Simulation summary

Compound, System, Theory, Remark, Segregation energy from the film's middle (negative if favorable) [eV per Sm]
free-standing (100) slab of polar orthorhombic (Pca21) ZrO2 with 6 cation layers, "polar axis along c, 1×2 supercell, clean surfaces, 2 Sm substituting for Zr in the outermost cation layer, 1 O vacancy, both per 51 Å² supercell", r2SCAN on r2SCAN+rVV10 geometries, the same calculation in r2SCAN+rVV10 missed its lab check; the doped film is only metastable; the doped film is only metastable with the dopants in the middle; includes a rearrangement of a face with the dopants in the middle, -0.657